RPBE on r²SCAN+rVV10 geometries run on single Re atom on unsupported graphene with a six-carbon hole (one ring) functionalized with F, one per rim atom on all 6 rim atoms (remark: the same calculation in r2SCAN+rVV10 missed its lab check) finished: ΔETS for passing through the sheet (ref. adatom on pristine sheet) = 0.53 eV
HSE06+rVV10 on r²SCAN+rVV10 geometries run on free-standing h-BN monolayer with one B vacancy, the 3 atoms bordering it swapped for O, plus one Re adatom (remark: the same calculation in r2SCAN+rVV10 missed its lab check; the top is a crossing of two electronic states) finished: ΔETS for passing through the sheet (ref. adatom on pristine sheet) = 2.07 eV
RPBE on r²SCAN+rVV10 geometries run on Re adatom on free-standing 1H-WS₂ monolayer with a W monovacancy (remark: the same calculation in r2SCAN+rVV10 missed its lab check) finished: ΔE_min (ref. adatom on pristine sheet) = -10.98 eV
rev-vdW-DF2 on r²SCAN+rVV10 geometries run on one Re atom on unsupported monolayer 1H-MoS₂ with a 21.8° tilt boundary of pentagon-heptagon pairs, Mo-Mo bonded (remark: the same calculation in r2SCAN+rVV10 missed its lab check; the saddle is unconfirmed) finished: ΔETS for passing through the sheet (ref. adatom on pristine sheet) = -3.69 eV
RPBE on rev-vdW-DF2 geometries run on one Re atom on free-standing monolayer 1H-TaS2 with one Ta vacancy (remark: the same calculation in r2SCAN+rVV10 missed its lab check) finished: ΔE_min (ref. adatom on pristine sheet) = -6.57 eV